At the PBEsol level, Ti<sub>2</sub>RhNi in #123 (lattice parameters set to Sc<sub>2</sub>RhNi values) shows an avg. NN distance r<sub>NN</sub> of 2.719 Å and a mean distance d<sub>avg</sub> of the 8 nearest atoms from the Ti site of 2.734 Å.
According to r2SCAN, LaCuNiGe<sub>2</sub> in #119 (lattice parameters set to LaCuAuGe<sub>2</sub> values) has an avg. NN distance r<sub>NN</sub> of 2.653 Å and a mean distance d<sub>avg</sub> of the 4 nearest atoms from the Ni site of 2.476 Å.
According to PBEsol, NaLaSn<sub>2</sub>O<sub>6</sub> in #146 (lattice parameters set to NaLaTi<sub>2</sub>O<sub>6</sub> values) has an avg. NN distance r<sub>NN</sub> of 2.036 Å and a mean distance d<sub>avg</sub> of the 6 nearest atoms from the Sn site of 1.987 Å.
At the r2SCAN level, CV<sub>2</sub> in #164 (+2.4% uniaxial deformation along [11-20], cell otherwise fixed) shows an avg. NN distance r<sub>NN</sub> of 2.014 Å, a minimum first-shell distance around V of 2.014 Å and a longest center-to-vertex distance in the V coordination polyhedron of 2.038 Å.
At the PBEsol level, BaSr<sub>2</sub>Mg in #123 (lattice parameters set to BaSr<sub>2</sub>Zn values) shows an avg. NN distance r<sub>NN</sub> of 3.601 Å and a mean distance d<sub>avg</sub> of the 8 nearest atoms from the Mg site of 3.483 Å.
According to r2SCAN, CdGeBr<sub>6</sub> in #148 (lattice parameters set to CdSiBr<sub>6</sub> values) has an avg. NN distance r<sub>NN</sub> of 2.532 Å and a mean distance d<sub>avg</sub> of the 6 nearest atoms from the Ge site of 2.497 Å.
At the r2SCAN level, MgCd<sub>2</sub>S<sub>3</sub> in #119 (+1.5% uniaxial deformation along [001], cell otherwise fixed) shows an avg. NN distance r<sub>NN</sub> of 2.511 Å, a minimum first-shell distance around S of 2.466 Å and a longest center-to-vertex distance in the S coordination polyhedron of 2.559 Å.
According to r2SCAN, SnSi<sub>3</sub> in #166 (lattice parameters set to GeSi<sub>3</sub> values) has an avg. NN distance r<sub>NN</sub> of 2.320 Å and a mean distance d<sub>avg</sub> of the 4 nearest atoms from the Sn site of 2.450 Å.
At the r2SCAN level, ilmenite-type LiNbO3 in R-3 (+1% biaxial strain in the (0001) plane, other dimensions held) shows an avg. NN distance r<sub>NN</sub> of 1.946 Å, a minimum first-shell distance around Li of 2.173 Å and a longest center-to-vertex distance in the Li coordination polyhedron of 2.266 Å.
According to r2SCAN, NbTiGe2 in P2/m (on the lattice of HfTiGe2) has an avg. NN distance r<sub>NN</sub> of 2.661 Å and a mean distance d<sub>avg</sub> of the 12 nearest atoms from the Nb site of 2.938 Å.
According to r2SCAN, CdPbF<sub>6</sub> in #148 (lattice parameters set to CdRhF<sub>6</sub> values) has an avg. NN distance r<sub>NN</sub> of 2.079 Å and a mean distance d<sub>avg</sub> of the 6 nearest atoms from the Pb site of 2.062 Å.
According to r2SCAN, CaPb<sub>2</sub>F<sub>6</sub> in #71 (lattice parameters set to SrPb<sub>2</sub>F<sub>6</sub> values) has an avg. NN distance r<sub>NN</sub> of 2.457 Å and a mean distance d<sub>avg</sub> of the 8 nearest atoms from the Ca site of 2.451 Å.
According to r2SCAN, CaPtAuIn in R3m (on the lattice of SrPtAuIn) has an avg. NN distance r<sub>NN</sub> of 2.831 Å and a mean distance d<sub>avg</sub> of the 14 nearest atoms from the Ca site of 3.514 Å.
At the PBEsol level, La<sub>4</sub>P<sub>3</sub>Sb in #65 (lattice parameters set to Y<sub>4</sub>P<sub>3</sub>Sb values) shows an avg. NN distance r<sub>NN</sub> of 2.826 Å and a mean distance d<sub>avg</sub> of the 6 nearest atoms from the La site of 2.868 Å.
According to PBEsol, ScBiO3 in Cc (+3% biaxial strain in the (100) plane, other dimensions held) has an avg. NN distance r<sub>NN</sub> of 2.124 Å, a minimum first-shell distance around Bi of 2.188 Å and a longest center-to-vertex distance in the Bi coordination polyhedron of 2.576 Å.
According to PBEsol, Pb<sub>2</sub>HgSn<sub>3</sub>S<sub>6</sub> in #12 (remark: doubtful) has an avg. NN distance r<sub>NN</sub> of 2.685 Å.
At the PBEsol level, Sm<sub>3</sub>CoSn in #221 (lattice parameters set to La<sub>3</sub>CoSn values) (remark: doubtful) shows an avg. NN distance r<sub>NN</sub> of 2.820 Å and a mean distance d<sub>avg</sub> of the 2 nearest atoms from the Sm site of 2.605 Å.
According to HSE06+D3, CaAgSeCl in #166 (biaxially strained by +3% in the (0001) plane, cell otherwise fixed) has an avg. NN distance r<sub>NN</sub> of 2.779 Å, a minimum first-shell distance around Se of 2.732 Å and a longest center-to-vertex distance in the Se coordination polyhedron of 3.010 Å.
According to r2SCAN, CuInGa4S8 in P-42m (on the lattice of CuInGa4Se8) has an avg. NN distance r<sub>NN</sub> of 2.364 Å and a mean distance d<sub>avg</sub> of the 3 nearest atoms from the S site of 2.393 Å.
According to r2SCAN, CdZnGe<sub>2</sub>Sb<sub>4</sub> in #82 (lattice parameters set to CdZnSn<sub>2</sub>Sb<sub>4</sub> values) has an avg. NN distance r<sub>NN</sub> of 2.764 Å and a mean distance d<sub>avg</sub> of the 4 nearest atoms from the Ge site of 2.750 Å.
According to r2SCAN, BeZn<sub>3</sub>S<sub>2</sub>Se<sub>2</sub> in #35 (biaxially strained by +1% in the (001) plane, cell otherwise fixed) has an avg. NN distance r<sub>NN</sub> of 2.270 Å, a minimum first-shell distance around Be of 2.172 Å and a longest center-to-vertex distance in the Be coordination polyhedron of 2.278 Å.
According to r2SCAN, fergusonite lutetium orthotantalate in #15 (biaxially strained by -2.4% in the (001) plane, cell otherwise fixed) has an avg. NN distance r<sub>NN</sub> of 1.943 Å, a minimum first-shell distance around O of 1.852 Å and a longest center-to-vertex distance in the O coordination polyhedron of 1.944 Å.
At the PBEsol level, Ir5Si in Cmmm (on the lattice of Co5Si) shows an avg. NN distance r<sub>NN</sub> of 2.415 Å and a mean distance d<sub>avg</sub> of the 12 nearest atoms from the Ir site of 2.445 Å.
At the r2SCAN level, NaLuAs<sub>2</sub>O<sub>7</sub> in #5 (lattice parameters set to NaScAs<sub>2</sub>O<sub>7</sub> values) shows an avg. NN distance r<sub>NN</sub> of 1.760 Å and a mean distance d<sub>avg</sub> of the 6 nearest atoms from the Lu site of 2.164 Å.
At the HSE06 level, MgCu<sub>2</sub>SiSeTe<sub>3</sub> in #8 (lattice parameters set to MgCu<sub>2</sub>SiSTe<sub>3</sub> values) shows an avg. NN distance r<sub>NN</sub> of 2.439 Å and a mean distance d<sub>avg</sub> of the 4 nearest atoms from the Se site of 2.426 Å.
According to r2SCAN, KNaLiAs in #160 (lattice parameters set to KNaLiP values) has an avg. NN distance r<sub>NN</sub> of 2.859 Å and a mean distance d<sub>avg</sub> of the 6 nearest atoms from the As site of 2.757 Å.
According to r2SCAN, Ru<sub>2</sub>W<sub>3</sub>CN<sub>4</sub> in #156 (lattice parameters set to Ti<sub>2</sub>W<sub>3</sub>CN<sub>4</sub> values) has an avg. NN distance r<sub>NN</sub> of 2.090 Å and a mean distance d<sub>avg</sub> of the 6 nearest atoms from the Ru site of 2.228 Å.
At the r2SCAN level, Ga<sub>5</sub>N<sub>2</sub>PAs<sub>2</sub> in #160 (lattice parameters set to Al<sub>5</sub>N<sub>2</sub>PAs<sub>2</sub> values) shows an avg. NN distance r<sub>NN</sub> of 2.139 Å and a mean first-shell distance ⟨R⟩ for the Ga site of 2.216 Å.
At the r2SCAN level, D022 TaNi<sub>3</sub> (biaxially strained by -3.6% in the (001) plane, cell otherwise fixed) shows an avg. NN distance r<sub>NN</sub> of 2.453 Å, a minimum first-shell distance around Ta of 2.453 Å and a longest center-to-vertex distance in the Ta coordination polyhedron of 2.539 Å.
At the HSE06 level, Lu<sub>5</sub>YO<sub>9</sub> in #157 (lattice parameters set to La<sub>5</sub>YO<sub>9</sub> values) shows an avg. NN distance r<sub>NN</sub> of 2.190 Å and a mean first-shell distance ⟨R⟩ for the Lu site of 2.384 Å.
According to r2SCAN, Hf<sub>2</sub>TiN<sub>2</sub> in #166 (under +3.38% shear between [0001] and [1-100]) has an avg. NN distance r<sub>NN</sub> of 2.186 Å, a minimum first-shell distance around Ti of 2.164 Å and a longest center-to-vertex distance in the Ti coordination polyhedron of 2.203 Å.
According to r2SCAN, RbCoF6 in R-3m (on the lattice of RbIrF6) has an avg. NN distance r<sub>NN</sub> of 1.915 Å and a mean distance d<sub>avg</sub> of the 6 nearest atoms from the Co site of 1.751 Å.